crystal & symmetry & method & result \\
\hline
Ba5(BO3)3Br & C2221 & r²SCAN & Raman shift Δν̃ of the most intense peak 255 1/cm; area percentage of the strongest Raman peak 12; scattering efficiency of the strongest Raman-active phonon 17 ×10⁻⁹ per cm per sr; Raman scattering efficiency integrated over the whole spectrum 140 ×10⁻⁹ per cm per sr; isotropic average of the electronic dielectric tensor 3.16 \\
Sr2B2S5 & P1 & r2SCAN+rVV10 and r2SCAN & Raman shift Δν̃ of the most intense peak 418 1/cm; area percentage of the strongest Raman peak 13; scattering efficiency of the strongest Raman-active phonon 100 ×10⁻⁹ per cm per sr; Raman scattering efficiency integrated over the whole spectrum 810 ×10⁻⁹ per cm per sr; isotropic average of the electronic dielectric tensor 3.94 \\
ThZn2 & P6/mmm & r²SCAN & Raman shift Δν̃ of the most intense peak 191 1/cm \\
CaAlSiO4(OH) & P212121 & r²SCAN & Raman shift Δν̃ of the most intense peak 2694 1/cm; area percentage of the strongest Raman peak 32; scattering efficiency of the strongest Raman-active phonon 41 ×10⁻⁹ per cm per sr; Raman scattering efficiency integrated over the whole spectrum 130 ×10⁻⁹ per cm per sr; isotropic average of the electronic dielectric tensor 2.99 \\
Mg3Se2S & Cc & r2SCAN+rVV10 and r2SCAN & Raman shift Δν̃ of the most intense peak 301 1/cm; area percentage of the strongest Raman peak 16; scattering efficiency of the strongest Raman-active phonon 9.2 ×10⁻⁹ per cm per sr; Raman scattering efficiency integrated over the whole spectrum 58 ×10⁻⁹ per cm per sr; isotropic average of the electronic dielectric tensor 4.10 \\
Sb$_2$O$_2$(SO$_4$) & P2$_1$2$_1$2 & r2SCAN+rVV10 and r2SCAN & Raman shift Δν̃ of the most intense peak 412 1/cm; area percentage of the strongest Raman peak 29; scattering efficiency of the strongest Raman-active phonon 270 ×10⁻⁹ per cm per sr; Raman scattering efficiency integrated over the whole spectrum 950 ×10⁻⁹ per cm per sr; isotropic average of the electronic dielectric tensor 3.61 \\
Ge$_2$OF$_4$ & Cc & r2SCAN+rVV10 and r2SCAN & Raman shift Δν̃ of the most intense peak 60 1/cm; area percentage of the strongest Raman peak 13; scattering efficiency of the strongest Raman-active phonon 46 ×10⁻⁹ per cm per sr; Raman scattering efficiency integrated over the whole spectrum 340 ×10⁻⁹ per cm per sr; isotropic average of the electronic dielectric tensor 2.40 \\
Cs$_3$Ba$_4$(CO$_3$)$_3$F$_5$ & P6$_3$mc & r²SCAN & Raman shift Δν̃ of the most intense peak 1067 1/cm; area percentage of the strongest Raman peak 21; scattering efficiency of the strongest Raman-active phonon 18 ×10⁻⁹ per cm per sr; Raman scattering efficiency integrated over the whole spectrum 84 ×10⁻⁹ per cm per sr; isotropic average of the electronic dielectric tensor 2.54 \\
Ca$_2$ZrTiGe$_2$O$_{10}$ & P$\bar{1}$ & r²SCAN & Raman shift Δν̃ of the most intense peak 497 1/cm; area percentage of the strongest Raman peak 14; scattering efficiency of the strongest Raman-active phonon 80 ×10⁻⁹ per cm per sr; Raman scattering efficiency integrated over the whole spectrum 560 ×10⁻⁹ per cm per sr; isotropic average of the electronic dielectric tensor 3.94 \\
chalcopyrite MgSnP$_2$ & - & r²SCAN & Raman shift Δν̃ of the most intense peak 296 1/cm; area percentage of the strongest Raman peak 42; scattering efficiency of the strongest Raman-active phonon 2200 ×10⁻⁹ per cm per sr; Raman scattering efficiency integrated over the whole spectrum 5200 ×10⁻⁹ per cm per sr; isotropic average of the electronic dielectric tensor 8.13 \\
Sr$_2$ZnP$_2$ & Cmc2$_1$ & r2SCAN+rVV10 and r2SCAN & Raman shift Δν̃ of the most intense peak 112 1/cm; area percentage of the strongest Raman peak 31; scattering efficiency of the strongest Raman-active phonon 860 ×10⁻⁹ per cm per sr; Raman scattering efficiency integrated over the whole spectrum 2700 ×10⁻⁹ per cm per sr; isotropic average of the electronic dielectric tensor 8.26 \\
C$_{24}$H$_{20}$BNa (sodium tetraphenylborate) & I$\bar{4}$2m & r2SCAN+rVV10 and r2SCAN & Raman shift Δν̃ of the most intense peak 79 1/cm; area percentage of the strongest Raman peak 17; scattering efficiency of the strongest Raman-active phonon 220 ×10⁻⁹ per cm per sr; Raman scattering efficiency integrated over the whole spectrum 1300 ×10⁻⁹ per cm per sr; isotropic average of the electronic dielectric tensor 2.79 \\
tetragonal silicon disulfide & I$\bar{4}$2d & r²SCAN & Raman shift Δν̃ of the most intense peak 315 1/cm; area percentage of the strongest Raman peak 66; scattering efficiency of the strongest Raman-active phonon 850 ×10⁻⁹ per cm per sr; Raman scattering efficiency integrated over the whole spectrum 1300 ×10⁻⁹ per cm per sr; isotropic average of the electronic dielectric tensor 4.85 \\
Au$_3$P$_{11}$ & Cm & r²SCAN & Raman shift Δν̃ of the most intense peak 292 1/cm; area percentage of the strongest Raman peak 11; scattering efficiency of the strongest Raman-active phonon 6000 ×10⁻⁹ per cm per sr; Raman scattering efficiency integrated over the whole spectrum 53000 ×10⁻⁹ per cm per sr; isotropic average of the electronic dielectric tensor 13.93 \\
Cd$_2$GeSiP$_4$ & I$\bar{4}$ & r²SCAN & Raman shift Δν̃ of the most intense peak 316 1/cm; area percentage of the strongest Raman peak 21; scattering efficiency of the strongest Raman-active phonon 870 ×10⁻⁹ per cm per sr; Raman scattering efficiency integrated over the whole spectrum 4200 ×10⁻⁹ per cm per sr; isotropic average of the electronic dielectric tensor 10.20 \\
NbOI$_3$ (niobium oxytriiodide) & C2 & r2SCAN+rVV10 and r2SCAN & Raman shift Δν̃ of the most intense peak 65 1/cm; area percentage of the strongest Raman peak 23; scattering efficiency of the strongest Raman-active phonon 8600 ×10⁻⁹ per cm per sr; Raman scattering efficiency integrated over the whole spectrum 37000 ×10⁻⁹ per cm per sr; isotropic average of the electronic dielectric tensor 6.50 \\
Na$_3$Ca$_3$InP$_4$ & P6$_3$mc & r²SCAN & Raman shift Δν̃ of the most intense peak 149 1/cm; area percentage of the strongest Raman peak 46; scattering efficiency of the strongest Raman-active phonon 1200 ×10⁻⁹ per cm per sr; Raman scattering efficiency integrated over the whole spectrum 2600 ×10⁻⁹ per cm per sr; isotropic average of the electronic dielectric tensor 6.59 \\
RbSc(SeO$_3$)$_2$ & P6$_3$mc & r²SCAN & Raman shift Δν̃ of the most intense peak 714 1/cm; area percentage of the strongest Raman peak 18; scattering efficiency of the strongest Raman-active phonon 110 ×10⁻⁹ per cm per sr; Raman scattering efficiency integrated over the whole spectrum 650 ×10⁻⁹ per cm per sr; isotropic average of the electronic dielectric tensor 3.12 \\
NaEr(PO$_4$)F & C2/m & r²SCAN & Raman shift Δν̃ of the most intense peak 1005 1/cm; area percentage of the strongest Raman peak 30; scattering efficiency of the strongest Raman-active phonon 43 ×10⁻⁹ per cm per sr; Raman scattering efficiency integrated over the whole spectrum 140 ×10⁻⁹ per cm per sr; isotropic average of the electronic dielectric tensor 2.77 \\
SnC$_2$O$_4$ (tin(II) oxalate) & C2/c & r2SCAN+rVV10 and r2SCAN & Raman shift Δν̃ of the most intense peak 108 1/cm; area percentage of the strongest Raman peak 22; scattering efficiency of the strongest Raman-active phonon 180 ×10⁻⁹ per cm per sr; Raman scattering efficiency integrated over the whole spectrum 820 ×10⁻⁹ per cm per sr; isotropic average of the electronic dielectric tensor 3.38 \\
α-Ga$_4$GeO$_8$ & - & r²SCAN & Raman shift Δν̃ of the most intense peak 149 1/cm; area percentage of the strongest Raman peak 19; scattering efficiency of the strongest Raman-active phonon 22 ×10⁻⁹ per cm per sr; Raman scattering efficiency integrated over the whole spectrum 120 ×10⁻⁹ per cm per sr; isotropic average of the electronic dielectric tensor 3.62 \\
MgIn$_2$GeN$_4$ & I$\bar{4}$2m & r²SCAN & Raman shift Δν̃ of the most intense peak 515 1/cm; area percentage of the strongest Raman peak 45; scattering efficiency of the strongest Raman-active phonon 330 ×10⁻⁹ per cm per sr; Raman scattering efficiency integrated over the whole spectrum 750 ×10⁻⁹ per cm per sr; isotropic average of the electronic dielectric tensor 6.08 \\
SmPd2Al3 & P6/mmm & r²SCAN & Raman shift Δν̃ of the most intense peak 127 1/cm \\
SrB$_5$O$_7$F$_3$ & Cmc2$_1$ & r²SCAN & Raman shift Δν̃ of the most intense peak 86 1/cm; area percentage of the strongest Raman peak 10; scattering efficiency of the strongest Raman-active phonon 5.1 ×10⁻⁹ per cm per sr; Raman scattering efficiency integrated over the whole spectrum 51 ×10⁻⁹ per cm per sr; isotropic average of the electronic dielectric tensor 2.31 \\